Calculated properties

K$_{2}$AgTaTe$_{4}$ [Fddd] | r²SCAN+rVV10 | ΔH$_{f}$ -0.71 eV atom⁻¹
NaAs [P212121] | r²SCAN+rVV10 | ΔH$_{f}$ -0.50 eV atom⁻¹ [measured: formation enthalpy -96.2 kJ/mol (single crystal, 298.15 K)]
Nd2Be2SiO7 [P-421m] | r²SCAN+rVV10 | ΔH$_{f}$ -3.43 eV atom⁻¹
Sc$_{2}$Rh$_{3}$Ge$_{5}$ [C2/c] | GGA-PBEsol | ΔH$_{f}$ -0.71 eV atom⁻¹
SrGa$_{12}$O$_{19}$ magnetoplumbite | r²SCAN+rVV10 | ΔH$_{f}$ -2.24 eV atom⁻¹
CuMn3Br8 [C2/m] | r²SCAN+rVV10 | ΔH$_{f}$ -1.00 eV atom⁻¹
SnGe [F-43m] | r²SCAN | ΔH$_{f}$ 0.03 eV atom⁻¹
CaRhIn$_{4}$ [Pmma] | r²SCAN | ΔH$_{f}$ -0.52 eV atom⁻¹